- Ti3 on θ-TaN(0001) terminated by a full NH layer in place of the next N, most stable isomer identified, with any surface reaction: GGA-PBEsol (remark: it reacts with the surface, and a lower structure may well be missing; an idealized termination) minimum Ti–Ti distance within the cluster 2.88 Å, shortest distance to a surface H atom 1.78 Å, sum of the Bader charges of the cluster atoms 5.24 e, Hirshfeld-partitioned net spin moment on the supported cluster 0.0 μB, adhesion energy relative to the free cluster frozen in its supported geometry (positive = bound) 18.69 eV
- Ti4 cluster on defective freestanding 1L-MoS2, with 1 of every 16 top-face S atoms missing, lowest in energy among the flat-lying isomers: r²SCAN+rVV10 (remark: the flat form isn't level) minimum Ti–Ti distance within the cluster 2.47 Å, shortest distance to a surface S atom 2.29 Å, sum of the Bader charges of the cluster atoms 2.99 e, Hirshfeld-partitioned net spin moment on the supported cluster 1.7 μB, adhesion energy relative to the free cluster frozen in its supported geometry (positive = bound) 9.83 eV
- Ti2/Cu(100), lowest in energy among the flat-lying isomers: r²SCAN+rVV10 minimum Ti–Ti distance within the cluster 2.52 Å, shortest distance to a surface Cu atom 2.55 Å, sum of the Bader charges of the cluster atoms 1.58 e, Hirshfeld-partitioned net spin moment on the supported cluster 3.8 μB, adhesion energy relative to the free cluster frozen in its supported geometry (positive = bound) 6.09 eV
- 6-atom Ti cluster on TiN(111) terminated by a complete O layer at the positions of the next N layer, lowest in energy among the flat-lying isomers: r²SCAN+rVV10 (remark: its magnetic state differs between methods; an idealized termination) minimum Ti–Ti distance within the cluster 2.80 Å, shortest distance to a surface O atom 2.00 Å, sum of the Bader charges of the cluster atoms 6.01 e, Hirshfeld-partitioned net spin moment on the supported cluster 7.2 μB, adhesion energy relative to the free cluster frozen in its supported geometry (positive = bound) 17.42 eV